orthorhombic NiTaSe3 in Ama2 by r2SCAN+rVV10 → ⟨q_Bader⟩(Ni) 0.23 e, ⟨q_Bader⟩(Ta) 1.77 e, ⟨q_Bader⟩(Se) -0.66 e
tetragonal Cu3MnSr2As4 in P-4m2 by DFT-r2SCAN → ⟨q_Bader⟩(Sr) 1.42 e, ⟨q_Bader⟩(Mn) 0.77 e, ⟨q_Bader⟩(Cu) 0.05 e, ⟨q_Bader⟩(As) -0.94 e
V2Co3Pt4 in C2/m by DFT-r2SCAN → ⟨q_Bader⟩(V) 1.30 e, ⟨q_Bader⟩(Co) 0.26 e, ⟨q_Bader⟩(Pt) -0.84 e
trigonal Ga2CrTa3C2 in P3m1 by DFT-r2SCAN → ⟨q_Bader⟩(Ta) 1.31 e, ⟨q_Bader⟩(Cr) 1.07 e, ⟨q_Bader⟩(Ga) -0.61 e, ⟨q_Bader⟩(C) -1.89 e
hexagonal Sr3BO3P in P6_3/mmc by DFT-r2SCAN → ⟨q_Bader⟩(Sr) 1.53 e, ⟨q_Bader⟩(B) 2.40 e, ⟨q_Bader⟩(P) -2.11 e, ⟨q_Bader⟩(O) -1.63 e
hexagonal SnHf4MgC2 in P-6m2 by DFT-r2SCAN → ⟨q_Bader⟩(Mg) 1.14 e, ⟨q_Bader⟩(Hf) 1.11 e, ⟨q_Bader⟩(Sn) -0.97 e, ⟨q_Bader⟩(C) -2.30 e
PNH2F2 in P21/c by r2SCAN+rVV10 → ⟨q_Bader⟩(P) 2.34 e, ⟨q_Bader⟩(N) -1.60 e, ⟨q_Bader⟩(H) 0.47 e, ⟨q_Bader⟩(F) -0.84 e
hexagonal Rh2InBa3O9 in P6_3/mmc by DFT-r2SCAN → ⟨q_Bader⟩(Ba) 1.62 e, ⟨q_Bader⟩(In) 2.03 e, ⟨q_Bader⟩(Rh) 1.68 e, ⟨q_Bader⟩(O) -1.14 e